scalar-relativistic Hartree-Fock run on an isolated pair of neutral F and Nb atoms, lowest electronic state found, relative to the separate atoms (remark: not checked against measurements) finished: interaction energy (1.1 Å apart) = 28.17 eV, interaction energy (1.2 Å apart) = 16.02 eV, interaction energy (1.3 Å apart) = 8.196 eV, interaction energy (1.4 Å apart) = 3.199 eV, interaction energy (1.5 Å apart) = -0.079 eV, interaction energy (1.6 Å apart) = -2.116 eV
DD-r²SCAN run on monoclinic HfO2, Sr–H defect pair (Sr_Hf–H_i), net magnetization 1 μB (q = +2), 0 μB (q = +1), metastable geometry for q = +1 (remark: the host itself traps this carrier about as well) finished: transition level above valence band (+2/+1) = 0.86 eV, transition level below conduction band (+2/+1) = 5.72 eV
transition-state theory on HSE06-D3(BJ)//r²SCAN+rVV10 run on Si(111) with a monolayer of H (one on each outermost Si atom), etch step (*Si)GeCl3 + HCl(g) → *SiH + GeCl4(g) (HCl breaking the last Ge-Si back bond), in-plane cell area of 1.15 nm² (remark: r2SCAN+rVV10 missed its lab check on barriers) finished: log10 of the rate of crossing the barrier in s⁻¹ (from the gas at 1 Torr, per free site, 25 °C) = -35.1, log10 of the rate of crossing the barrier in s⁻¹ (from the gas at 1 Torr, per free site, 250 °C) = -18.8, log10 of the rate of crossing the barrier in s⁻¹ (from the gas at 1 Torr, per free site, 600 °C) = -9.9, log10 of the rate constant of crossing the barrier in s⁻¹ (from the adsorbed state, 25 °C) = -30.1, log10 of the rate constant of crossing the barrier in s⁻¹ (from the adsorbed state, 250 °C) = -12.2, log10 of the rate constant of crossing the barrier in s⁻¹ (from the adsorbed state, 600 °C) = -2.7
DD-PBE0 on r²SCAN geometries run on extra Mg atom in amorphous SiOₓ with x = 1.5, most stable site in each amorphous cell, cell-averaged (remark: not checked against measurements; the glass is a bond-switching model) finished: transition level above valence band (+2/0) = 2.70 eV
DFT-r2SCAN run on interstitial F at the coincidence interface of tetragonal MoSi2(110) with N-terminated TiN(111), most stable interstitial site, one solute atom per 0.71 nm², matched at 4:9 surface cells, rotated by 0.1°, TiN strained by 0.9% and 0.6% (remark: not checked against measurements; an idealized interface, with no sites tried inside the TiN) finished: segregation energy from an interstitial site in bulk MoSi2 (negative if bound) = -5.35 eV
r²SCAN ΔSCF on r²SCAN+rVV10 geometries run on clean monoclinic ZrO2(-111) surface, C atom (bonded to 3 H and N; C-N 1.46 Å) of intact adsorbed Hf(NMe2)4, coverage 0.75 × 10¹⁴ cm⁻² (remark: not checked against measurements) finished: core-level C 1s binding-energy shift (relative to C bonded to 3 H and N in gaseous Hf(NMe2)4) = -0.18 eV, initial-state part of the C 1s shift (relative to C bonded to 3 H and N in gaseous Hf(NMe2)4) = 1.25 eV, final-state (screening) part of the C 1s shift (relative to C bonded to 3 H and N in gaseous Hf(NMe2)4) = -1.43 eV
LAK with a full core hole on r²SCAN geometries run on amorphous indium gallium zinc oxide with an atomic ratio of In:Ga:Zn = 4:2:3, O atom (neighbours Ga at 1.89 Å (which has 4 O), Zn at 1.98 Å (4 O), Zn at 2.01 Å (4 O), Zn at 2.03 Å (5 O)), defect-free quenched configuration #2, spectral broadening 1 eV, measured ZnO peak used as the energy calibration standard (remark: such values missed their lab check; a learned potential made the glass) finished: onset of the O K-edge absorption (where the cross-section reaches 0.25 Mb) = 532.43 eV, centroid of the O K-edge absorption (over 528 to 548 eV) = 538.52 eV, peak energy of the O K-edge absorption (the only peak) = 534.8 eV
scalar-relativistic MP2 run on free pair of neutral fluorine and chromium atoms, lowest state found, impact parameter b = 0, vs. Ecm (remark: not checked against measurements) finished: distance of closest approach (at 1000 eV) = 0.3867 Å